Calculated properties

| Formula | Space group | Case | Method | Result |
|---|---|---|---|---|
| tetragonal Ba2ZrTiO6 | No. 123 | +2% equibiaxial strain in (001) | GGA-PBE | calculated minimum direct energy gap 2.262 eV |
| cubic LaAlO3 | - | (111) biaxial strain, ε∥ = +2%, ε⊥ = 0 | PET-OMAD-S (machine-learned potential) | E_strained − E_unstrained 12.60 meV/atom; half-trace of the in-plane stress tensor (compression negative) 8.936 GPa |